AM05 predicts that ordered TaGe<sub>0.25</sub>Sn<sub>0.75</sub> (space group P-43m) (remark: doubtful) has a DOS within ~0.2 eV of E<sub>F</sub> of 1.047 states/eV per atom.